Calculations on MgTl<sub>2</sub>C<sub>2</sub> [P-3m1] with PET-OMat-S (machine-learned potential) yield an elastic stiffness coefficient c<sub>44</sub> of 1.72 GPa and a polycrystalline Poisson's ratio ν (Hill average) of 0.422.
With PBEsol, we obtain for CoNiCu [P3m1] (-2.4% uniaxial strain along [11-20]) a total magnetic moment per atom of 0.7 μ_B/atom.
With MS2, we obtain for dititanium nitride [P-3m1] a mean density of states in a window of roughly ±0.2 eV centred on E<sub>F</sub> of 0.964 states/eV per atom and a Fermi-surface average of v<sub>F</sub> of 2.263 10⁵ m/s.
With PET-OMat-S (machine-learned potential), we obtain for CuPt-ordered InAs<sub>0.5</sub>Sb<sub>0.5</sub> (-0.8% biaxial strain in the (11-20) plane) an energy relative to the unstrained structure of 1.109 meV/atom and a direction-averaged in-plane stress σ<sub>ip</sub> (positive for tension) of -0.670 GPa.
With MACE-MPA-0 (machine-learned potential), we obtain for SnZn2O3 [P3m1] a volume per atom of 14 Å³ per atom.
With PET-OMat-S (machine-learned potential), we obtain for magnesium germanium nitride [P3m1] (at 8 GPa) a lowest zone-centre optic mode frequency (negative when imaginary) of 141.4 cm⁻¹.
With CHGNet 0.3.0+D3(BJ) (machine-learned potential), we obtain for ordered LiCl<sub>0.8</sub>Br<sub>0.2</sub> [Immm] (-1.2% biaxial strain in the (010) plane) a volume per atom of 17 Å³ per atom.
With PBE0, we obtain for ordered In<sub>0.5</sub>Al<sub>1.5</sub>O<sub>3</sub> [R3] (on the lattice of GaAl3O6) a calculated E<sub>g</sub> of 6.5 eV.
Calculations on PdPtGe [Amm2] with PBEsol yield a volume per atom of 15 Å³ per atom.
With SCAN, we obtain for VSiC<sub>2</sub> [P3m1] (remark: doubtful: it includes the strain energy of another functional's geometry) an enthalpy of formation of -0.1 eV per atom.
With PET-OMat-S (machine-learned potential), we obtain for CoNi<sub>4</sub>Si<sub>10</sub> [Immm] a Voigt–Reuss–Hill shear modulus of 45.05 GPa, an aggregate Young's modulus Y (VRH) of 122.4 GPa, a polycrystalline Poisson's ratio ν (Hill average) of 0.358, a polycrystalline longitudinal sound velocity of 6.496 km/s, a shear sound speed (polycrystalline) of 3.051 km/s and an elastic Debye temperature θ<sub>D</sub> of 433.2 K.
Calculations on CoAg [R-3m] (+1.5% uniaxial strain along [0001]) with PBEsol yield a total magnetic moment per atom of 0.8 μ_B/atom.